{"formula": "LuNpN2", "sg": "No. 129", "xc": "r2SCAN", "remark": "the magnetic order is undecided", "maximum atomic magnetic moment μ_max [μ_B]": 2.94, "saturation magnetization [T]": 0.00, "magnitude of the spin polarization at the Fermi level [%]": 0.0, "energy of the lowest non-ferromagnetic order relative to the ferromagnetic state [meV per magnetic atom]": -1}